compound & space group & functional & remark & result \\
\hline
MnOSe$_{6}$Y$_{4}$ & P6$_{3}$mc & r²SCAN & - & centroid of the Y-projected phonon DOS 134 cm⁻¹; centroid of the Mn-projected phonon DOS 134 cm⁻¹; centroid of the O-projected phonon DOS 384 cm⁻¹; centroid of the Se-projected phonon DOS 136 cm⁻¹ \\
Rb2KTl3Cl6 & C2/m & r2SCAN+rVV10 & - & centroid of the Rb-projected phonon DOS 79 cm⁻¹; centroid of the K-projected phonon DOS 114 cm⁻¹; centroid of the Tl-projected phonon DOS 42 cm⁻¹; centroid of the Cl-projected phonon DOS 113 cm⁻¹ \\
Y2MgTe4 & C2/m & r2SCAN+rVV10 & - & centroid of the Y-projected phonon DOS 134 cm⁻¹; centroid of the Mg-projected phonon DOS 178 cm⁻¹; centroid of the Te-projected phonon DOS 99 cm⁻¹ \\
NdRbSe$_{2}$ & R$\bar{3}$m & r2SCAN+rVV10 & - & centroid of the Rb-projected phonon DOS 81 cm⁻¹; centroid of the Nd-projected phonon DOS 106 cm⁻¹; centroid of the Se-projected phonon DOS 126 cm⁻¹ \\
half-Heusler AsCoTi & - & r²SCAN & - & centroid of the Ti-projected phonon DOS 259 cm⁻¹; centroid of the Co-projected phonon DOS 239 cm⁻¹; centroid of the As-projected phonon DOS 207 cm⁻¹ \\
O$_{17}$Pb$_{15}$Ti & Pmm2 & r2SCAN+rVV10 & - & centroid of the Pb-projected phonon DOS 93 cm⁻¹; centroid of the Ti-projected phonon DOS 336 cm⁻¹; centroid of the O-projected phonon DOS 356 cm⁻¹ \\
michenerite (BiPdTe) & - & r2SCAN+rVV10 & - & centroid of the Bi-projected phonon DOS 86 cm⁻¹; centroid of the Pd-projected phonon DOS 128 cm⁻¹; centroid of the Te-projected phonon DOS 112 cm⁻¹ \\
Ba$_{3}$F$_{2}$Mn$_{2}$O$_{14}$V$_{4}$ & C2/m & r2SCAN+U & - & centroid of the Ba-projected phonon DOS 96 cm⁻¹; centroid of the Mn-projected phonon DOS 184 cm⁻¹; centroid of the V-projected phonon DOS 414 cm⁻¹; centroid of the O-projected phonon DOS 422 cm⁻¹; centroid of the F-projected phonon DOS 250 cm⁻¹ \\
BiGeTe$_{3}$ & P$\bar{3}$1m & r2SCAN+rVV10 & - & centroid of the Bi-projected phonon DOS 69 cm⁻¹; centroid of the Ge-projected phonon DOS 185 cm⁻¹; centroid of the Te-projected phonon DOS 94 cm⁻¹ \\
AgAs$_{2}$CuO$_{6}$ & C2/c & r²SCAN & - & centroid of the Ag-projected phonon DOS 78 cm⁻¹; centroid of the Cu-projected phonon DOS 125 cm⁻¹; centroid of the As-projected phonon DOS 303 cm⁻¹; centroid of the O-projected phonon DOS 428 cm⁻¹ \\
Cl$_{4}$I$_{2}$PaTl$_{2}$ & C2/m & r2SCAN+rVV10 & - & centroid of the Tl-projected phonon DOS 34 cm⁻¹; centroid of the Pa-projected phonon DOS 99 cm⁻¹; centroid of the I-projected phonon DOS 65 cm⁻¹; centroid of the Cl-projected phonon DOS 146 cm⁻¹ \\
CsKNaSb & P-3m1 & r2SCAN+rVV10 & - & centroid of the Cs-projected phonon DOS 55 cm⁻¹; centroid of the K-projected phonon DOS 99 cm⁻¹; centroid of the Na-projected phonon DOS 129 cm⁻¹; centroid of the Sb-projected phonon DOS 74 cm⁻¹ \\
Cl$_{6}$LiNiRb$_{2}$ & P$\bar{3}$m1 & r2SCAN+U+rVV10 & - & centroid of the Rb-projected phonon DOS 65 cm⁻¹; centroid of the Li-projected phonon DOS 272 cm⁻¹; centroid of the Ni-projected phonon DOS 202 cm⁻¹; centroid of the Cl-projected phonon DOS 147 cm⁻¹ \\
AsBaO$_{6}$V & P2$_{1}$/c & r²SCAN & - & centroid of the Ba-projected phonon DOS 93 cm⁻¹; centroid of the V-projected phonon DOS 365 cm⁻¹; centroid of the As-projected phonon DOS 324 cm⁻¹; centroid of the O-projected phonon DOS 450 cm⁻¹ \\
Ag$_{2}$HgS$_{3}$SiTe & Cm & r2SCAN+rVV10 & - & centroid of the Ag-projected phonon DOS 71 cm⁻¹; centroid of the Hg-projected phonon DOS 54 cm⁻¹; centroid of the Si-projected phonon DOS 361 cm⁻¹; centroid of the Te-projected phonon DOS 113 cm⁻¹; centroid of the S-projected phonon DOS 251 cm⁻¹ \\
Cu$_{3}$P$_{2}$S$_{8}$ & P$\bar{3}$m1 & r2SCAN+rVV10 & - & arithmetic mean of the phonon frequencies 241 cm⁻¹; Debye temp. (from avg. phonon frequency) 463 K; largest phonon band gap 127 cm⁻¹; zero-point energy (ZPE) 44.9 meV per atom; constant-volume specific heat capacity at 298 K 0.553 J/g·K \\
C$_{2}$FeMgO$_{6}$ & P$\bar{1}$ & r2SCAN+U & - & centroid of the Mg-projected phonon DOS 311 cm⁻¹; centroid of the Fe-projected phonon DOS 197 cm⁻¹; centroid of the C-projected phonon DOS 1023 cm⁻¹; centroid of the O-projected phonon DOS 540 cm⁻¹ \\
potassium tetrasilicate & P6$_{3}$/m & r²SCAN & - & centroid of the K-projected phonon DOS 126 cm⁻¹; centroid of the Si-projected phonon DOS 576 cm⁻¹; centroid of the O-projected phonon DOS 534 cm⁻¹ \\
pyrochlore In$_{2}$Ir$_{2}$O$_{7}$ & - & r²SCAN & - & centroid of the In-projected phonon DOS 133 cm⁻¹; centroid of the Ir-projected phonon DOS 199 cm⁻¹; centroid of the O-projected phonon DOS 440 cm⁻¹ \\
Bi3O4Cl & C2/c & r²SCAN & - & centroid of the Bi-projected phonon DOS 107 cm⁻¹; centroid of the O-projected phonon DOS 374 cm⁻¹; centroid of the Cl-projected phonon DOS 102 cm⁻¹ \\
AgF$_{4}$Sc & P2$_{1}$/c & r²SCAN & - & centroid of the Ag-projected phonon DOS 73 cm⁻¹; centroid of the Sc-projected phonon DOS 299 cm⁻¹; centroid of the F-projected phonon DOS 262 cm⁻¹ \\
Ag$_{2}$F$_{8}$Zn & P2$_{1}$/c & r²SCAN & - & centroid of the Ag-projected phonon DOS 198 cm⁻¹; centroid of the Zn-projected phonon DOS 183 cm⁻¹; centroid of the F-projected phonon DOS 295 cm⁻¹ \\
InSnTe & R$\bar{3}$m & r2SCAN+rVV10 & Its ground state's k-mesh showed a far wider gap than its calculated bands have, so these runs had an insulator's smearing and k-points, and their numbers may be far off & centroid of the In-projected phonon DOS 108 cm⁻¹; centroid of the Sn-projected phonon DOS 129 cm⁻¹; centroid of the Te-projected phonon DOS 95 cm⁻¹ \\
CuHoS$_{2}$ & Pnma & r²SCAN & - & centroid of the Ho-projected phonon DOS 104 cm⁻¹; centroid of the Cu-projected phonon DOS 102 cm⁻¹; centroid of the S-projected phonon DOS 249 cm⁻¹ \\